layered perovskite Ca3Ti2O7(100) on top of tetragonal SrO2(001); r2SCAN+rVV10; work of separation: 0.562 J/m²; shortest distance across: 2.46 Å; interface dipole: -0.241 eV
cubic BaS(100) on top of tetragonal CdZnTe2(100) [zincblende (110)], coincidence cell 2; r2SCAN+rVV10; work of separation: 0.349 J/m²; shortest distance across: 2.69 Å; interface dipole: -1.51 eV
tetragonal Mo5Si3(101) on top of rhombohedral GeTe(11-20); r2SCAN+rVV10 (remark: this method failed a lab check: work of separation); work of separation: 2.19 J/m²
trigonal SrZn2As2(0001) on top of rhombohedral Bi2Se3(0001); r2SCAN+rVV10; work of separation: 0.522 J/m²; shortest distance across: 2.64 Å; interface dipole: -0.0495 eV
cubic V3Sb(110) on top of B2 SmRh(110); r2SCAN+rVV10; work of separation: 3.75 J/m²; shortest distance across: 2.44 Å; contact potential: 0.460 eV
4H SiC(10-10) on top of tetragonal SnO2(110); r2SCAN+rVV10; work of separation: 2.12 J/m²; shortest distance across: 1.52 Å; interface dipole: -1.47 eV
hexagonal Hf(0001) on top of trigonal CaMg2Bi2(0001); r2SCAN+rVV10 (remark: this method failed a lab check: work of separation); work of separation: 1.69 J/m²
Ni(111) on ZnAl2O4(001); r2SCAN+rVV10 (remark: this method failed a lab check: a work of adhesion's change between two substrates); work of separation: 1.56 J/m²; work of adhesion (at most twice the metal's surface energy): 1.56 J/m²; contact angle: 112 degrees